Simulation summary

## ordered Hf$_{0.75}$Ti$_{0.25}$Ir (Imm2, No. 44)
PET-OMat-S (machine-learned potential) results
V/N: 17.0 Å³ per atom